P-6m2 LiPd(10-10) on Pnma LaYO3(100) / r²SCAN+rVV10 (remark: this method failed a lab check: work of separation) / W_sep 1.49 J m⁻²
AlAs0.25Sb0.75/InAs on InAs(001) / HSE06 with spin–orbit coupling / conduction band offset ΔEc (positive if lower in AlAs₀.₂₅Sb₀.₇₅) -1.219 eV / valence band offset ΔEv (positive if lower in InAs) 0.107 eV / computed band gap Eg of AlAs₀.₂₅Sb₀.₇₅ 1.412 eV / computed band gap Eg of InAs 0.300 eV
amorphous Ti₀.₈Sc₀.₂O₁.₃₈N₀.₃₅ on GaN / r²SCAN with hybrid band edges (remark: a learned potential made the glass; this method failed a lab check: barrier for electrons) / conduction band offset ΔEc (positive if lower in GaN) 0.408 eV
amorphous Mg₀.₇Dy₀.₃O₁.₁₅ on GaN / dielectric-dependent PBE0 (remark: a learned potential made the glass; 4f levels left out) / computed dielectric film band gap (Eg) 5.587 eV
LaAl₀.₇₅Sc₀.₂₅O₃–PbZr₀.₂₅Ge₀.₇₅O₃ heterointerface on LaAl₀.₇₅Sc₀.₂₅O₃(001) / a dielectric-dependent hybrid with spin–orbit coupling / valence band offset ΔEv (positive if lower in PbZr₀.₂₅Ge₀.₇₅O₃) -0.973 eV / computed band gap Eg of LaAl₀.₇₅Sc₀.₂₅O₃ 5.934 eV / computed band gap Eg of PbZr₀.₂₅Ge₀.₇₅O₃ 3.278 eV
triclinic HfZrO₄(001) [baddeleyite (001)]/wolframite NiWO₄(120) / r²SCAN+rVV10 / W_sep 1.58 J m⁻² / shortest interfacial contact distance 1.88 Å / interface dipole barrier 0.17 eV
1L MoSSe (S side down)/Ru(101̄0) interface / r²SCAN+rVV10 with HSE06 band edges (remark: this method failed a lab check: a barrier's change between two contacts, against spectra) / ΦBn 0.651 eV / ΦBp 1.297 eV
orthorhombic KAs(001)/zinc-blende BeTe(110) interface / r²SCAN+rVV10 with HSE06 band edges / valence band offset ΔEv (positive if lower in BeTe) 1.76 eV / conduction band offset ΔEc (positive if lower in BeTe) 0.72 eV
amorphous Ge₀.₉Y₀.₁O₁.₉₅ on GaN / r²SCAN with hybrid band edges (remark: a learned potential made the glass; this method failed a lab check: barrier for electrons) / conduction band offset ΔEc (positive if lower in GaN) 0.938 eV
amorphous P0.6Mg0.4O1.63N0.18 on 4H-SiC / r²SCAN with hybrid band edges (remark: a learned potential made the glass) / valence band offset ΔEv (positive if lower in P₀.₆Mg₀.₄O₁.₆₃N₀.₁₈) 2.058 eV
Ba(110) on SiC(110) (zinc blende structure) / r²SCAN+rVV10 with HSE06 band edges / ΦBn 0.54 eV
Pnma Ni2Si(001) on P213 FeSi(110) / r²SCAN+rVV10 (remark: this method failed a lab check: work of separation) / W_sep 4.20 J m⁻²
TiAl(101) on NaF(001) (rock salt structure) / r²SCAN+rVV10 with HSE06 band edges / ΦBn 2.47 eV
PtSi on Si(111), with segregated Ga / r²SCAN / interface energy 0.71 J m⁻²
AlAs0.1875P0.8125/Zn0.625Cd0.375S on Al0.3125Ga0.6875P(110) / HSE06 with spin–orbit coupling (remark: this method failed a lab check: barrier for electrons) / conduction band offset ΔEc (positive if lower in AlAs₀.₁₈₇₅P₀.₈₁₂₅) -0.023 eV
tetragonal AlGaAs₂(100) [zincblende (110)]/SiO₂(100) [P4₁2₁2] / r²SCAN+rVV10 / shortest interfacial contact distance 1.73 Å
amorphous Zr0.7Zn0.3O1.7 on 4H-SiC / r²SCAN with hybrid band edges (remark: a learned potential made the glass) / valence band offset ΔEv (positive if lower in Zr₀.₇Zn₀.₃O₁.₇) 2.022 eV
AlNi on amorphous HfSiO4 / r²SCAN with HSE06 band edges (remark: a learned potential made the glass; doubtful) / ΦBp 4.662 eV
tetragonal ZnSiAs₂(100)/tetragonal ZnGeP₂(100) interface, coincidence cell 3 / HSE06 (remark: not checked against measurements) / valence band offset ΔEv (positive if lower in ZnGeP₂) 0.24 eV / conduction band offset ΔEc (positive if lower in ZnGeP₂) 0.06 eV
hexagonal LaCu₂(101̄1)/loellingite FeAs₂(010) / r²SCAN+rVV10 / shortest interfacial contact distance 2.40 Å / interface dipole barrier -1.97 eV
amorphous Ti₀.₆Si₀.₄O₂ on GaN / r²SCAN (remark: a learned potential made the glass) / density of the dielectric 2.701 g/cm^3 / insulator's high-frequency relative permittivity ε∞ 3.243
cubic CdSe(110)/cubic InP(110) interface / r²SCAN+rVV10 with HSE06 band edges (remark: this method missed its lab check) / conduction band offset ΔEc (positive if lower in InP) -0.43 eV
Ti(0001) on YPO₄(100) (zircon structure) / r²SCAN+rVV10 (remark: this method failed its lab check) / W_sep 1.50 J m⁻² / adhesion energy Wad (capped at twice the metal's surface energy) 1.50 J m⁻² / Young contact angle θY 112 degrees
Cu₂WS₄/GaS vdW heterojunction / HSE06 with r²SCAN's spin-orbit shift / computed band gap Eg of GaS 3.297 eV / computed band gap Eg of Cu₂WS₄ 2.485 eV